| compound | space group | system | functional | longest Se–neighbour distance in the first coordination sphere [Å] |
|---|---|---|---|---|
| Cs2SnPbSe6 | P1, no. 1 | +1% (001) biaxial strain | DFT-r2SCAN | 2.841 |